Computed values

Calculations on Ca(H2PO4)2·H2O [P-1] with HSE06+D3 yield a heat of formation of -1.91 eV atom⁻¹. Experimentally, Ca(H2PO4)2·H2O (P-1) has a formation enthalpy of -3409.7 kJ/mol for Ca(H2PO4)2(H2O) (single crystal, 298 K).
Calculations on CdP2 [Pna21] with r²SCAN yield a heat of formation of -0.20 eV atom⁻¹.
Calculations on molybdenum monocarbide (MoC) [F-43m] with r²SCAN yield a heat of formation of 0.42 eV atom⁻¹. In experiments on MoC (phase not stated), the formation enthalpy is -8.368 kJ/mol (298 K).
With r²SCAN, we obtain for ScPt$_7$Si$_2$ [I4/mmm] a heat of formation of -0.94 eV atom⁻¹.
Calculations on CsBa2Ga2F11 [I4/mmm] with r²SCAN yield a heat of formation of -3.48 eV atom⁻¹.
With HSE06, we obtain for BaLa$_2$Se$_4$ [I-42d] a heat of formation of -2.29 eV atom⁻¹.
Calculations on MnFe [Pmma] with r²SCAN yield a heat of formation of 0.14 eV atom⁻¹.
Calculations on schafarzikite-type NiSb$_2$O$_4$ with r²SCAN+U yield a heat of formation of -1.45 eV atom⁻¹.
Calculations on Ca$_2$H$_3$Br [P-3m1] with r²SCAN yield a heat of formation of -1.09 eV atom⁻¹.
With r²SCAN, we obtain for Ti$_4$MoC$_4$N [P6$_3$/mmc] a heat of formation of -1.05 eV atom⁻¹.
Calculations on LiSbTeO6 [R3] with r²SCAN yield a heat of formation of -1.43 eV atom⁻¹.
Calculations on Ba4Sr3Mg [P4/mmm] with r²SCAN yield a heat of formation of -0.02 eV atom⁻¹.